r2SCAN meta-GGA predicts that the (110) surface plane of monoclinic Nb2Y2C3 in C2/m (9.7 Å thick layer) has a density of states within about 0.2 eV of the Fermi level of 0.468 states/eV per atom.